Calculated properties

| Crystal | System | Functional | Result |
|---|---|---|---|
| Si(100)-(2×1) surface with every surface dimer terminated by one Cl per atom | etch step (*Si)2(*SiCl)Si• + Br2(g) → (*Si)2(*SiCl)SiBr + Br(g) (the dangling bond taking Br from Br2), 1.18 nm^2 surface supercell | r2SCAN+rVV10 | bond length of the newly formed Si–Br bond in the product state 2.22 Å |
| α-cristobalite SiO2(101) with 4.9 single silanols per nm² | etch step (*O)3SiF + HBr(g) → (*O)2SiBrF + *OH (HBr breaking the Si-O back bond), 1.63 nm² cell | r2SCAN+rVV10 | d(Si–Br) of the new bond in the product 2.26 Å; d(O–H) of the new bond in the product 0.97 Å |